Simulation summary

At the r²SCAN level, trigonal CaMg8Y3 (P3m1, trigonal) shows a states at the Fermi level per eV per atom of its element (Ca 3d) of 0.66 and a states at the Fermi level per eV per atom of its element (Y 4d) of 1.65.